Simulation summary

According to rev-vdW-DF2, Pt2GeSi2 (P21/m) has a calculated band gap of 0.00 eV.
According to r²SCAN, Ti3VIn2 (Amm2) (remark: doubtful) has a density of 6.481 g/cm³, a mean distance to the nearest neighbour of 2.782 Å, a lattice constant a of 4.667 Å, a lattice constant b of 4.770 Å, a lattice constant c of 9.764 Å and a mean distance from V to its 4 nearest neighbours of 2.732 Å.
According to PBEsol, a (0001) film of RhPd (about 9 Å thick ({0001} on the underlying hexagonal axes), with Ni for the outermost Pd) has a work function of 4.99 eV.
According to r²SCAN, an Y4RhNi(110) slab (C2/c) (12.4 Å thick film) has a surface energy of 1.03 J/m².
According to r2SCAN+SOC, Si_Al (next to 6 Al, 4 Cu and 4 Rh) in RhCu2Al3 (P4/mmm) (on 1 of 12 sublattice sites) has a density of states within about 0.4 eV of the Fermi level of 0.319 states/eV per atom.
According to HSE06, neutral Va_Ca in Ca2RhNiGe2 (P-4m2) (relative to the pure elements, supercell of 24 atoms) (remark: doubtful: it includes the strain energy of another functional's geometry) has a formation energy of 2.14 eV.
At the PBEsol level, neutral Va_Sc (8-fold site) in Sc6Zn5Si (Cmmm) (relative to the pure elements, supercell of 36 atoms) shows a formation energy of 2.23 eV.
At the OFR2 level, S_N in Zr4N (Pm-3m) (on 1 of 8 sublattice sites) shows a density of states within about 0.4 eV of the Fermi level of 0.840 states/eV per atom.